PBEsol + Landauer transport run on Σ5 (001) twist bicrystal of bcc Mo with S at the interface, solute in interstitial positions, 1.01 per nm² of boundary area (remark: the same calculation in r2SCAN missed its lab check on pure metals' clean boundaries; may not be converged) finished: specific resistance added to the clean boundary's = 0.050 fΩ m², specific resistance = 1.12 fΩ m², mean electron reflection probability = 58.9 %, Landauer conductance per area = 0.5237 ×10¹⁵ S/m²